Formula  Case  Functional  Remark  Result
TS2 of the aqueous Si(NH$_2$)$_3$-N(CH$_3$)SiH$_3$ + HF + H$_3$O⁺ reaction (Si–N cleavage, cluster model of SiCN)  3 further explicit waters, etchant at 1 mol/L, its parts already together, associative path; at this point: 2 H transfers  B3LYP-D4/C-PCM  -  Si–N distance to the leaving group 1.725 Å; magnitude of the unstable-mode frequency 606 cm-1
TS2 of water-mediated Si-N bond cleavage in the Si(OH)$_3$-NHSi(NH$_2$)$_3$ cluster (silicon nitride model) in aqueous solution  3 further explicit waters, in pure water, associative path; at this point: H transfer  B3LYP-D4/C-PCM  -  Si–N distance to the leaving group 1.970 Å; magnitude of the unstable-mode frequency 995 cm-1
fourth transition state in the aqueous cleavage of the Si-N bond of SiF3-NHSi(NH2)3 (a cluster model of silicon nitride) by F⁻  3 further explicit waters, etchant at 1 mol/L, associative path; at this point: H transfer  B3LYP-D4/C-PCM  -  Si–N distance to the leaving group 1.947 Å; magnitude of the unstable-mode frequency 878 cm-1
first transition state in the aqueous cleavage of the Si-N bond of SiF2-NH in the ring SiF2NH(SiH2NH) (a cluster model of silicon nitride) by water (helped by H3PO4)  3 further explicit waters, etchant at 1 mol/L, associative path; at this point: Si-O forms  B3LYP-D4/C-PCM  -  Si–N distance to the leaving group 1.732 Å; magnitude of the unstable-mode frequency 72 cm-1; Si···O distance for the bond being formed 2.368 Å; attack angle relative to the bond to the leaving group 170 deg
second transition state for cleavage of the Si-N bond in the silicon nitride cluster model Si(OH)$_3$-NHSi(NH$_2$)$_3$ by aqueous HF$_2$⁻  3 further explicit waters, etchant at 1 mol/L, associative path; at this point: Si-N breaks  B3LYP-D4/C-PCM  the vibrations don't confirm a saddle  Si–N distance to the leaving group 2.554 Å; magnitude of the unstable-mode frequency 6 cm-1
reactant complex of the gas-phase reaction Hf(N(CH3)2)3Cp + Si(NH2)4 → Hf(N(CH3)2)2(NH2)Cp + Si(NH2)3(N(CH3)2)  singlet; second reactant: a molecular model of an amino group; surface modeled: silicon nitride  ωB97X-D3(BJ)  -  distance between the Si and N atoms that become bonded in the reaction 4.44 Å; Mayer bond index of the Si-N bond that the reaction creates 0.00
first intermediate, Si-N hydrolysis of SiF3-NHSi(OH)3 (silicon nitride cluster) by H₂O, aq.  3 further explicit waters, in pure water, associative path; at this point: adduct  B3LYP-D4/C-PCM  -  Si–N distance to the leaving group 1.719 Å; internuclear separation R(Si–O) of the new bond 1.730 Å; ∠(new bond, bond to LG) 123 deg
the first intermediate in the aqueous cleavage of the Si-N bond of SiF3-NHSi(CH3)3 (a cluster model of SiCN) by HF2⁻  3 further explicit waters, etchant at 1 mol/L, associative path; at this point: adduct  B3LYP-D4/C-PCM  -  Si–N distance to the leaving group 1.722 Å
the first intermediate in the aqueous cleavage of the Si-N bond of Si(CH3)2(NH2)-NHSiH3 (a cluster model of SiCN) by H2PO4⁻  3 further explicit waters, etchant at 1 mol/L, associative path; at this point: adduct  B3LYP-D4/C-PCM  -  Si–N distance to the leaving group 1.761 Å; internuclear separation R(Si–O) of the new bond 1.797 Å; ∠(new bond, bond to LG) 88 deg
the fifth intermediate in the aqueous cleavage of the Si-N bond of Si(NH2)2(OH)-NHSiH3 (a cluster model of silicon nitride) by H3PO4  6 further explicit waters, etchant at 1 mol/L, associative path; at this point: adduct  B3LYP-D4/C-PCM  -  Si–N distance to the leaving group 1.968 Å
the transition state of the gas-phase protolysis SiH(N(CH3)2)3 + N2H4 → SiH(N(CH3)2)2(NHNH2) + HN(CH3)2  singlet path  ωB97X-D3(BJ)  -  bond-breaking Si···N distance 1.94 Å; Mayer bond order of the breaking Si–N bond 0.72; bond-breaking H···N distance 1.32 Å; Mayer bond order of the breaking H–N bond 0.44; incipient Si–N bond distance 2.01 Å; Mayer bond index for the forming Si-N bond 0.75
the first intermediate in the aqueous cleavage of the Si-N bond of SiF3-N(SiH3)2 (a cluster model of silicon nitride) by acid hydrolysis with H3O⁺  4 further explicit waters, etchant at 1 mol/L, associative path; at this point: adduct  B3LYP-D4/C-PCM  -  Si–N distance to the leaving group 1.732 Å; internuclear separation R(Si–O) of the new bond 1.750 Å; ∠(new bond, bond to LG) 124 deg